According to ωB97X-D3(BJ), gaseous Mo(vinyl)F5⁻ (doublet, anion of: pentafluoro(vinyl)molybdenum) has a lowest Hirshfeld spin population on one F atom of -0.01 and a highest Hirshfeld spin population on one F atom of 0.06. According to ωB97X-D3(BJ), gaseous Si(nPr)F3⁻ (doublet, anion of: trifluoro(propyl)silane) (remark: the ion is at best metastable) has a lowest Hirshfeld spin population on one F atom of 0.03 and a highest Hirshfeld spin population on one F atom of 0.10.